Calculated properties

RPBE predicts that GB diffusion of N in fcc Ir, Σ9 (221)[1-10] symmetric tilt boundary (remark: the same calculation in r2SCAN missed its lab check) has an energy penalty for substitutional occupancy by N relative to its most stable state there of 0.31 eV and an energy of interstitial N above the most favourable N configuration there of 0.00 eV. TASK predicts that interstitial oxygen near the interface between HfO<sub>2</sub> and Ge(001) (0.5 Å into the Ge from interface 1, the upper (001) face of Ge against HfO2, bonded to 2 Ge at charge +2, bonded to 1 Ge + 1 Hf at charge -2) (remark: one site in one model; includes a wider rearrangement of the stack; not converged with the cell's size; the same calculation in HSE06 missed its lab check) has a thermodynamic charge-state transition energy (+2/0) from the top of the germanium valence band of 0.18 eV.